Crystal & System & Functional & WF [eV] \\
\hline
B20 manganese silicide & (001) slab, 4.5 Å film & PBE & 4.39 \\